Simulation summary

We ran GGA-PBE on lautite (CuAsS) (Pnma) ((010) plane strained biaxially by +1%, remaining dimensions unchanged) and found that its near-Fermi-level density of states (DOS, window half-width ≈ 0.4 eV) is 0.102 states/eV per atom, its energy relative to the unstrained structure is 1.780 meV per atom and its avg. in-plane stress (+ = tension) is 1.527 GPa.
We ran AM05 on ScInO3 (R3c) and found that its electron effective mass is 0.39 m0.
When Hf2N2O (I4/mmm) (at a pressure of 4.5 GPa) is calculated with MS2, the calculated minimum direct energy gap is 2.450 eV.
When Cu2FeSiTe4 (Fmm2) (biaxial ε∥ = +0.8%, (001) plane) is calculated with GGA-PBEsol, the lattice parameter a is 8.376 angstrom, the unit-cell edge length b is 8.401 angstrom, the c lattice constant is 11.60 angstrom, the density ρ is 5.871 g/cm3, the nearest-neighbor distance averaged over all atoms is 2.540 angstrom and the d_min(Cu–first shell) is 2.530 angstrom.